Relaxed structures from a DFT study of Au on B's site at the B core of the 30° Shockley partial in BAs (F-43m)

They can include metastable forms and reference structures, such as a clean host or a free molecule. Learned potentials proposed many of the starting structures, and made any amorphous part.

The defect in the dipole's cell (As288AuB287, charge +2), relaxed in r2SCAN:
576
Lattice="18.0959 -16.6167 0.8433 17.1672 16.6167 -0.6945 0 0 13.5337" pbc="T T T"
As 10.551 7.952 -0.283
B 12.53 8.63 -0.178
B 24.258 8.638 -0.205
As 12.558 10.716 -0.164
B 14.578 3.103 -0.062
As 14.528 5.175 -0.12
As 20.398 5.177 -0.093
B 16.484 5.863 -0.095
B 22.337 5.875 -0.134
As 16.467 7.935 -0.107
As 22.318 7.937 -0.143
B 18.422 8.623 -0.1
As 18.43 10.695 -0.074
B 14.533 11.396 -0.085
B 20.381 11.382 -0.092
As 18.508 2.412 -0.025
B 20.443 3.108 -0.05
As 14.59 13.473 -0.001
As 20.408 13.454 -0.035
B 16.561 14.171 0.015
B 12.799 0.333 0.074
As 10.906 -0.386 0.151
B 10.94 -2.471 0.257
B 9.052 -5.301 0.407
B 26.613 -5.166 0.408
As 9.053 -3.281 0.4
As 7.091 -5.936 0.503
B 5.179 -2.473 0.612
As 5.23 -0.371 0.745
Au 28.588 -2.359 0.769
B 3.348 0.354 0.834
As 34.784 -0.352 0.987
B 32.865 0.357 1.045
As 3.55 2.437 1.012
B 5.554 3.113 1.083
As 5.595 5.191 1.153
As 28.9 -0.047 1.34
B 29.123 3.207 1.332
As 29.144 5.255 1.344
B 7.582 5.858 1.312
B 9.566 8.683 1.365
As 9.648 2.366 1.495
As 27.177 2.571 1.51
As 11.563 5.172 1.485
As 23.322 5.194 1.545
B 25.252 5.915 1.454
As 13.52 7.943 1.531
As 25.239 7.964 1.458
As 21.434 2.42 1.642
B 11.607 3.092 1.558
B 23.36 3.127 1.584
As 17.471 5.173 1.606
B 13.529 5.864 1.551
B 19.418 5.864 1.598
As 19.398 7.931 1.588
B 15.485 8.628 1.58
B 21.344 8.621 1.56
As 15.504 10.704 1.609
As 21.344 10.683 1.58
B 17.465 11.394 1.629
As 8.096 -0.563 1.748
As 25.41 -0.282 1.739
B 21.53 0.348 1.719
As 15.575 2.411 1.655
B 17.519 3.103 1.654
As 17.513 13.469 1.698
B 19.467 14.165 1.684
As 13.746 -0.361 1.799
As 19.597 -0.349 1.752
B 9.905 0.314 1.808
B 15.676 0.341 1.765
As 15.797 -14.162 1.876
B 17.755 -13.47 1.857
As 17.8 -11.397 1.916
B 19.762 -10.712 1.926
As 19.776 -8.637 1.948
As 15.849 -5.874 1.934
B 17.795 -5.183 1.918
As 17.747 -3.113 1.865
As 23.636 -3.096 1.942
B 13.837 -2.432 1.884
B 19.69 -2.42 1.858
B 13.921 -10.69 1.973
As 13.922 -8.628 1.985
B 21.74 -7.953 1.984
B 15.868 -7.941 1.95
As 21.727 -5.874 1.961
B 11.945 -5.21 1.995
B 23.692 -5.177 2.014
As 11.913 -3.142 1.951
B 25.6 -2.349 1.971
As 25.693 -8.656 2.123
B 10.023 -7.979 2.087
As 10.015 -5.929 2.091
B 8.071 -2.569 2.082
As 27.671 -5.815 2.168
B 6.119 -5.254 2.219
B 27.141 0.627 2.248
As 6.132 -3.201 2.255
B 29.681 -5.163 2.352
B 6.35 0.318 2.414
As 2.393 -0.358 2.51
As 29.918 -3.087 2.631
B 31.828 -2.411 2.596
B 0.476 0.356 2.564
As 31.935 -0.32 2.743
As 6.557 2.387 2.768
B 30.076 0.453 2.887
As 30.105 2.528 2.991
As 8.579 5.141 3.048
B 8.579 3.03 3.089
As 26.207 5.305 3.148
B 10.553 5.858 3.138
B 28.169 5.932 3.057
As 10.552 7.962 3.097
B 26.201 3.302 3.173
B 22.344 5.874 3.248
As 22.322 7.936 3.24
B 12.529 8.636 3.203
B 24.266 8.629 3.179
As 12.558 10.73 3.234
As 12.619 2.402 3.298
As 24.323 2.461 3.283
B 14.572 3.101 3.322
B 20.451 3.107 3.332
As 14.525 5.174 3.262
As 20.403 5.176 3.289
B 16.482 5.863 3.288
As 16.467 7.936 3.275
B 18.423 8.625 3.283
As 18.434 10.697 3.309
B 14.538 11.405 3.305
B 20.387 11.386 3.291
As 20.425 13.459 3.346
As 22.474 -0.337 3.447
B 18.612 0.342 3.437
B 24.362 0.368 3.385
As 18.515 2.413 3.356
As 14.642 13.482 3.426
B 16.589 14.177 3.427
As 18.709 -14.17 3.538
B 16.759 -2.423 3.546
As 16.679 -0.351 3.46
B 12.74 0.333 3.477
B 20.684 -13.474 3.555
B 14.871 -13.434 3.602
As 14.894 -11.373 3.648
As 20.736 -11.401 3.619
B 16.84 -10.695 3.619
As 16.846 -8.627 3.638
B 18.798 -7.943 3.636
As 18.781 -5.872 3.619
B 14.869 -5.188 3.626
B 20.735 -5.184 3.635
As 14.825 -3.12 3.577
As 20.684 -3.114 3.575
B 10.925 -2.458 3.644
B 22.627 -2.405 3.597
As 10.809 -0.393 3.555
B 22.712 -10.722 3.675
As 22.733 -8.638 3.691
B 12.946 -7.947 3.689
As 12.93 -5.886 3.675
As 24.713 -5.85 3.739
As 11.004 -8.641 3.757
B 24.707 -7.948 3.781
B 9.027 -5.237 3.796
B 26.692 -5.125 3.825
As 9.015 -3.17 3.792
As 26.729 -3.022 3.752
As 7.089 -5.931 3.888
B 5.211 -2.477 3.993
As 5.347 -0.39 4.104
B 27.219 0.592 4.058
B 28.776 -2.357 4.175
B 3.42 0.345 4.19
As 34.774 -0.347 4.401
As 3.564 2.431 4.388
As 28.994 -0.28 4.475
B 32.855 0.372 4.467
B 5.561 3.107 4.455
As 5.6 5.189 4.531
B 29.135 3.226 4.691
As 29.147 5.263 4.725
B 7.583 5.855 4.692
As 27.213 2.54 4.754
B 9.565 8.666 4.756
As 9.621 2.355 4.884
B 11.594 3.082 4.942
As 11.557 5.166 4.868
As 23.318 5.198 4.938
B 13.526 5.858 4.931
B 25.248 5.921 4.871
As 13.519 7.94 4.911
As 25.238 7.967 4.863
B 21.343 8.619 4.943
As 25.516 -0.273 5.011
As 15.578 2.411 5.033
As 21.429 2.422 5.035
B 17.521 3.103 5.034
B 23.352 3.131 4.978
As 17.472 5.173 4.987
B 19.418 5.863 4.979
As 19.398 7.93 4.97
B 15.485 8.624 4.963
As 15.507 10.699 4.994
As 21.341 10.68 4.965
B 17.47 11.392 5.013
B 15.686 0.34 5.132
B 21.512 0.35 5.128
As 17.534 13.466 5.089
B 19.484 14.164 5.069
B 17.759 -13.464 5.249
B 19.687 -2.42 5.246
As 13.763 -0.36 5.162
As 19.586 -0.349 5.154
B 9.797 0.301 5.245
As 15.803 -14.155 5.274
As 17.803 -11.393 5.302
B 19.765 -10.706 5.312
As 19.781 -8.631 5.332
B 15.868 -7.938 5.335
As 15.849 -5.872 5.319
As 21.74 -5.865 5.343
B 17.794 -5.183 5.302
As 11.915 -3.143 5.326
As 17.745 -3.113 5.251
As 23.681 -3.079 5.315
B 13.839 -2.432 5.261
B 25.654 -2.34 5.343
B 13.923 -10.683 5.356
As 13.923 -8.624 5.371
B 21.746 -7.945 5.367
B 11.947 -5.21 5.372
B 23.706 -5.163 5.395
As 25.695 -8.66 5.507
B 10.023 -7.977 5.463
As 10.016 -5.93 5.456
As 27.676 -5.848 5.568
B 6.115 -5.259 5.607
B 8.045 -2.563 5.55
As 6.119 -3.21 5.655
B 29.661 -5.182 5.754
As 29.715 -3.095 5.873
B 31.713 -2.422 5.938
As 8.036 -0.559 5.914
As 2.426 -0.359 5.874
B 6.235 0.335 5.855
B 0.51 0.357 5.934
As 31.82 -0.328 6.136
B 29.867 0.399 6.246
As 6.53 2.397 6.162
As 30.038 2.48 6.353
As 8.572 5.138 6.434
B 28.172 5.921 6.44
B 8.567 3.033 6.477
B 26.266 3.129 6.535
As 26.24 5.21 6.527
B 10.551 5.849 6.523
As 10.552 7.946 6.481
As 14.529 5.171 6.641
B 22.336 5.876 6.633
As 22.318 7.937 6.624
B 12.529 8.626 6.585
B 24.257 8.638 6.565
As 12.551 10.71 6.602
B 24.506 0.383 6.736
As 12.628 2.402 6.677
As 18.506 2.413 6.741
As 24.347 2.443 6.658
B 14.578 3.1 6.701
B 20.441 3.11 6.717
As 20.397 5.177 6.673
B 16.484 5.86 6.67
As 16.469 7.932 6.658
B 18.423 8.621 6.667
As 18.432 10.693 6.694
B 14.526 11.397 6.681
B 20.382 11.382 6.676
As 20.414 13.453 6.737
As 16.659 -0.352 6.846
As 22.553 -0.336 6.809
B 12.799 0.332 6.839
B 18.588 0.342 6.824
As 14.587 13.474 6.764
B 16.56 14.171 6.786
As 18.722 -14.17 6.919
B 20.693 -13.476 6.934
B 16.749 -2.423 6.928
As 10.905 -0.386 6.917
B 14.832 -13.461 6.985
As 14.876 -11.39 7.031
As 20.74 -11.403 7
B 16.83 -10.704 7.003
As 16.842 -8.633 7.021
B 18.797 -7.945 7.019
As 18.783 -5.872 7
B 14.862 -5.188 7.01
B 20.739 -5.182 7.014
As 14.816 -3.119 6.96
As 20.695 -3.108 6.951
B 10.939 -2.471 7.024
B 22.65 -2.406 6.963
B 22.715 -10.726 7.057
As 10.997 -8.642 7.143
As 22.733 -8.641 7.073
B 12.941 -7.949 7.074
As 12.923 -5.886 7.06
As 24.707 -5.855 7.123
B 24.706 -7.952 7.164
B 9.052 -5.301 7.175
B 26.68 -5.13 7.21
As 9.053 -3.281 7.168
As 26.686 -3.017 7.153
As 7.091 -5.935 7.272
B 5.184 -2.473 7.383
B 28.704 -2.369 7.536
As 5.232 -0.371 7.514
B 3.349 0.354 7.604
As 34.782 -0.352 7.754
B 32.863 0.357 7.812
As 3.55 2.436 7.78
B 5.554 3.111 7.85
As 5.594 5.188 7.919
As 28.857 -0.297 7.954
B 29.114 3.188 8.091
As 29.139 5.238 8.11
B 7.579 5.85 8.077
B 9.562 8.651 8.137
As 11.563 5.165 8.25
B 25.25 5.915 8.224
As 25.239 7.962 8.229
As 9.647 2.363 8.261
As 27.181 2.521 8.272
B 11.607 3.087 8.324
As 23.32 5.195 8.312
B 13.531 5.85 8.312
As 13.523 7.923 8.286
B 15.484 8.62 8.344
B 21.344 8.62 8.328
As 21.345 10.682 8.348
As 15.574 2.411 8.421
As 21.43 2.422 8.408
B 17.518 3.102 8.421
B 23.356 3.13 8.35
As 17.47 5.172 8.373
B 19.417 5.862 8.365
As 19.398 7.93 8.355
As 15.502 10.697 8.37
B 17.462 11.391 8.395
As 8.096 -0.564 8.517
As 19.591 -0.349 8.515
As 25.393 -0.294 8.51
B 15.676 0.34 8.531
B 21.522 0.351 8.482
As 17.507 13.465 8.463
B 19.464 14.164 8.453
As 15.797 -14.169 8.643
B 17.754 -13.471 8.625
As 17.739 -3.114 8.626
B 19.678 -2.421 8.614
As 13.746 -0.36 8.566
B 9.906 0.312 8.575
As 17.8 -11.399 8.683
B 13.915 -10.696 8.74
B 19.761 -10.713 8.693
As 19.776 -8.638 8.713
B 21.74 -7.953 8.749
B 15.864 -7.944 8.716
As 15.846 -5.876 8.7
As 21.729 -5.875 8.724
B 17.791 -5.185 8.681
As 11.912 -3.142 8.718
As 23.649 -3.097 8.7
B 13.836 -2.432 8.651
B 25.605 -2.36 8.747
As 13.919 -8.633 8.753
B 11.944 -5.209 8.762
B 23.691 -5.176 8.777
As 25.69 -8.667 8.89
B 10.022 -7.977 8.857
As 10.015 -5.928 8.86
As 27.671 -5.866 8.943
B 8.072 -2.569 8.851
B 6.12 -5.254 8.987
As 6.134 -3.202 9.024
B 27.164 0.563 8.953
B 29.66 -5.21 9.121
As 29.707 -3.128 9.181
B 6.349 0.316 9.182
B 31.711 -2.442 9.301
As 2.389 -0.36 9.278
B 0.469 0.351 9.331
As 31.904 -0.357 9.486
As 6.555 2.384 9.535
B 30.021 0.34 9.587
As 30.08 2.448 9.722
As 8.575 5.131 9.815
B 28.167 5.921 9.819
B 8.577 3.024 9.856
B 26.206 3.279 9.921
As 26.207 5.287 9.913
B 10.551 5.842 9.906
As 10.549 7.935 9.863
B 24.265 8.629 9.947
As 24.319 2.458 10.044
As 14.525 5.171 10.03
B 22.342 5.873 10.015
As 16.467 7.933 10.042
As 22.321 7.936 10.007
B 12.531 8.594 9.957
B 18.422 8.623 10.05
As 12.558 10.66 9.955
B 24.344 0.37 10.143
As 12.618 2.401 10.066
As 18.513 2.413 10.124
B 14.572 3.099 10.09
B 20.449 3.107 10.099
As 20.402 5.176 10.056
B 16.481 5.861 10.055
As 18.432 10.695 10.075
B 14.521 11.381 10.066
B 20.385 11.385 10.057
As 14.574 13.459 10.136
As 20.422 13.458 10.113
As 16.677 -0.351 10.227
As 22.459 -0.338 10.207
B 12.74 0.332 10.245
B 18.61 0.342 10.204
B 16.55 14.169 10.174
As 18.705 -14.175 10.304
B 20.68 -13.478 10.322
As 14.823 -3.121 10.343
As 20.658 -3.118 10.324
B 16.757 -2.423 10.311
B 22.588 -2.412 10.326
As 10.809 -0.393 10.323
B 14.848 -13.467 10.361
As 14.88 -11.397 10.411
As 20.732 -11.406 10.385
B 16.83 -10.708 10.385
B 22.708 -10.728 10.442
As 16.839 -8.637 10.403
B 18.792 -7.95 10.401
As 12.929 -5.888 10.442
As 18.772 -5.879 10.382
B 14.867 -5.19 10.393
B 20.723 -5.19 10.393
B 10.926 -2.458 10.412
As 11.003 -8.649 10.524
As 22.725 -8.647 10.456
B 12.944 -7.95 10.456
B 24.699 -7.962 10.546
As 24.695 -5.868 10.501
As 26.669 -3.05 10.51
B 9.028 -5.237 10.564
B 26.673 -5.153 10.581
As 9.016 -3.17 10.561
As 7.089 -5.932 10.656
B 5.209 -2.477 10.76
B 27.216 0.542 10.781
B 28.719 -2.418 10.861
As 5.345 -0.391 10.871
B 3.417 0.342 10.956
As 34.754 -0.356 11.162
As 28.973 -0.346 11.227
B 32.824 0.346 11.223
As 3.56 2.427 11.154
B 5.558 3.102 11.222
As 5.595 5.181 11.298
B 29.128 3.185 11.434
As 27.209 2.501 11.504
As 29.144 5.237 11.482
B 7.578 5.843 11.458
B 9.554 8.642 11.52
As 11.557 5.163 11.638
B 25.249 5.916 11.631
As 25.239 7.964 11.628
As 9.621 2.354 11.652
B 11.594 3.08 11.711
B 23.353 3.13 11.741
As 23.318 5.196 11.704
B 13.526 5.855 11.702
B 19.417 5.863 11.747
As 13.518 7.933 11.679
As 19.396 7.93 11.738
B 15.484 8.622 11.729
B 21.342 8.618 11.71
As 21.34 10.679 11.732
As 25.487 -0.29 11.758
As 15.578 2.411 11.803
As 21.428 2.421 11.801
B 17.521 3.103 11.803
As 17.471 5.173 11.755
As 15.503 10.697 11.756
B 17.465 11.389 11.776
As 17.512 13.463 11.841
B 19.47 14.163 11.828
As 13.764 -0.36 11.93
As 19.583 -0.35 11.921
B 15.687 0.34 11.901
B 21.508 0.348 11.893
As 15.786 -14.176 12.033
B 17.746 -13.475 12.013
As 17.741 -3.115 12.017
As 23.583 -3.104 12.034
B 13.84 -2.432 12.029
B 19.682 -2.422 12.007
B 25.504 -2.366 12.031
B 9.797 0.3 12.013
As 17.794 -11.403 12.067
B 13.917 -10.696 12.118
B 19.756 -10.715 12.078
As 13.92 -8.633 12.135
As 19.771 -8.642 12.096
B 21.734 -7.959 12.132
B 15.865 -7.944 12.1
As 15.846 -5.876 12.085
As 21.716 -5.882 12.103
B 11.947 -5.211 12.139
B 17.792 -5.186 12.068
B 23.673 -5.185 12.148
As 11.917 -3.143 12.094
B 10.023 -7.98 12.227
As 10.017 -5.932 12.222
As 25.683 -8.678 12.272
As 27.651 -5.883 12.318
B 8.044 -2.563 12.317
B 6.114 -5.259 12.374
As 29.762 -3.278 12.407
As 6.118 -3.21 12.422
B 29.666 -5.292 12.472
As 2.419 -0.361 12.637
B 6.235 0.335 12.622
B 31.692 -2.452 12.698
As 8.035 -0.559 12.681
B 0.5 0.352 12.695
As 31.803 -0.351 12.907
As 6.53 2.397 12.929
B 29.854 0.376 13.017
As 30.036 2.484 13.116
B 8.568 3.033 13.245
As 8.572 5.139 13.202
B 28.175 5.912 13.199
B 26.266 3.122 13.29
As 26.241 5.207 13.286
B 10.551 5.853 13.292
As 12.628 2.403 13.446
As 24.346 2.441 13.421
B 24.509 0.381 13.498
As 16.66 -0.352 13.615
As 22.553 -0.338 13.575
B 18.59 0.341 13.593
As 18.715 -14.176 13.682
B 14.83 -13.467 13.748
B 20.687 -13.482 13.7
As 14.819 -3.12 13.729
As 20.684 -3.111 13.72
B 16.753 -2.424 13.698
B 22.637 -2.409 13.726
As 14.874 -11.392 13.796
As 20.733 -11.41 13.766
B 16.828 -10.708 13.769
B 22.706 -10.737 13.823
As 22.717 -8.658 13.839
As 16.839 -8.635 13.787
B 12.942 -7.952 13.839
B 18.795 -7.948 13.786
As 12.924 -5.888 13.826
As 18.779 -5.875 13.768
B 14.864 -5.19 13.777
B 20.735 -5.185 13.781
As 26.374 -3.093 13.758
As 10.998 -8.647 13.905
B 24.684 -7.98 13.929
As 24.662 -5.898 13.879
